[HSE] Ta4CoIr3Ge4 (No. 160) (remark: doubtful: it includes the strain energy of another functional's geometry): formation energy from the elements = -0.34 eV per atom
[WC] La2Rh4AgAs3 (No. 115): near-Fermi-level density of states (DOS, window half-width ≈ 0.4 eV) = 0.581 states/eV per atom
[r²SCAN] Ba2LaRuO6 (No. 148), In-on-Ru substitution (InRu), 1/4 substitution (remark: not the ground state): energy of substitution = 1.90 eV
[r²SCAN] VAlO3 (No. 11) (remark: not the ground state): net spin moment = 0.40 μ_B/atom